Task: estimate the LDA result for ScBi2AlO6 (R3).
Answer: mh* (harmonic average over directions) 2.616 mₑ

Task: estimate the PBEsol result for Pb2GaNbO6 (P4/mmm).
Answer: mh* (harmonic average over directions) 0.470 mₑ, arithmetic mean of the Voigt and Reuss shear moduli 92.41 GPa, isotropic Young's modulus in the Voigt–Reuss–Hill (VRH) scheme 236.4 GPa, elastic stiffness constant C11 326.9 GPa and elastic stiffness constant C12 111.7 GPa

Task: estimate the PBEsol result for K2SbNbO6 (Pmm2) (remark: doubtful).
Answer: mh* (harmonic average over directions) 1.198 mₑ

Task: estimate the mBJ result for MgSnZn2O4 (P-42m) (remark: doubtful).
Answer: mh* (harmonic average over directions) 1.968 mₑ

As measured, ZnTe (F-43m) has a hole mass of 0.65 m_e (zincblende, 300 K).
Q: What does r2SCAN give for zinc-blende ZnTe?
A: The mh* (harmonic average over directions) is 0.228 mₑ.

Q: What does PBEsol give for Zn2HfSnO6 (R3) (remark: doubtful)?
A: The mh* (harmonic average over directions) is 3.440 mₑ.

Task: estimate the r2SCAN result for GeC7 (P-43m).
Answer: mh* (harmonic average over directions) 0.331 mₑ

Task: estimate the PBE+D3(BJ) result for Cd3ZnSe4 (P3m1) (-1.5% biaxial strain parallel to (0001)).
Answer: mh* (harmonic average over directions) 0.202 mₑ

Task: estimate the GFN1-xTB (tight binding) result for Mo3WSe8 (Imm2) (+2.4% biaxial strain parallel to (010)).
Answer: mh* (harmonic average over directions) 0.897 mₑ, elastic strain energy 11.12 meV per atom and average in-plane stress (σxx + σyy)/2 (tensile > 0) 3.640 GPa

Task: estimate the PBE result for Li5PS4Cl2 (Amm2) (under uniaxial strain of +1.5% in the [010] direction).
Answer: mh* (harmonic average over directions) 1.665 mₑ, elastic strain energy 0.523 meV per atom and uniaxial stress (+ tensile, − compressive) 0.597 GPa

Q: What does PBE give for cesium strontium bromide (Pnma) (+1% biaxial strain parallel to (001)) (remark: doubtful)?
A: The mh* (harmonic average over directions) is 4.445 mₑ.

Q: What does LAK give for HfZrGe2O8 (I-4) (remark: doubtful)?
A: The mh* (harmonic average over directions) is 1.554 mₑ.